Computed values

hydroxylated α-Al2O3(0001) (15.3 bridging OH/nm²), band of the antisymmetric C-H stretch of CH3 bonded to Si (6 modes per cell) at the reacting site before the step O-SiMe3* + TiCl4 → O-TiCl3* + SiMe3Cl (earlier: SiMe3(NMe2) binds at O-H and loses NMe2 as HNMe2), 1.4 nm² cell; DFT-PBEsol; average length of the bonds undergoing the stretching vibration 1.105 Å
a-SiO2 with 4.1 surface OH sites per nm², band of the O-H stretch of hydrogen-bonded OH bonded to Si (one mode per cell) at the reacting site after the step O-H* + (O)2MoCl3* → (O)3MoCl2* + HCl (earlier: MoCl5 binds at O-H and loses Cl as HCl, then the grafted group loses Cl as HCl to another O-H), 1.5 nm² cell; DFT-PBEsol (remark: one small patch, and a learned potential made the glass; the product may have lower forms); average length of the bonds undergoing the stretching vibration 0.991 Å
(0001) surface of β-Si3N4 bearing 6.0 NH2 and 6.0 NH per square nanometer, band of the Si-N stretch of NH2 bonded to Si (mixed with the motion of the slab's own bonds; one mode per cell) at the reacting site before the step N-H* + B2H6 → N-B2H5* + H2, 1.5 nm² cell; DFT-PBEsol; average length of the bonds undergoing the stretching vibration 1.732 Å
H–Si(100)(2×1) with one Si–H bond per dimer atom, band of the Si-H stretch of SiH bonded to three Si (the lower in wavenumber of 2 such; 3 modes per cell) at the reacting site after the step Si-H* + Hf(MeCp)2Me(OMe) → Si-Hf(MeCp)2(OMe)* + CH4, 1.2 nm² cell; DFT-PBEsol (remark: the product may have lower forms); average length of the bonds undergoing the stretching vibration 1.510 Å
a-InGaZnO4 with 6.9 surface OH sites per nm², band of the antisymmetric W-F stretch of F bonded to W (one mode per cell) at the reacting site before the step O-H* + O-WF5* → (O)2WF4* + HF (earlier: WF6 binds at O-H and loses F as HF), 1.2 nm² cell; rev-vdW-DF2 (remark: one small patch, and a learned potential made the glass); average length of the bonds undergoing the stretching vibration 1.921 Å
hydroxylated hexagonal La2O3(0001), with 10.0 OH per nm², band of the Hf-O stretch of OH bonded to Hf and two La (mixed with the skeletal bend at La bonded to eight O; one mode per cell) at the reacting site after the step O-HfCl3* + H2O → O-HfCl2(OH)* + HCl (earlier: HfCl4 binds at O-H and loses Cl as HCl), 1.2 nm² cell; rev-vdW-DF2 (remark: one of several forms of this termination; the product may have lower forms); average length of the bonds undergoing the stretching vibration 2.105 Å
adsorbate-free Ru(0001), band of the antisymmetric Mo-F stretch of F bonded to Mo and Ru (the higher in wavenumber of 2 such; one mode per cell) at the reacting site after the step MoF6 → MoF5* + F*, 1.0 nm² cell; rev-vdW-DF2 (remark: the product may have lower forms); average length of the bonds undergoing the stretching vibration 2.012 Å
fluorinated monoclinic HfO2(-111), with 18.3 F per nm², band of the Hf-F stretch of F bonded to two Hf (mixed with the skeletal bend at Hf bonded to four F and three O; skeletal bend at Hf bonded to three F and four O; the lower in wavenumber of 2 such; 3 modes per cell), 1.3 nm² cell; rev-vdW-DF2; average length of the bonds undergoing the stretching vibration 2.300 Å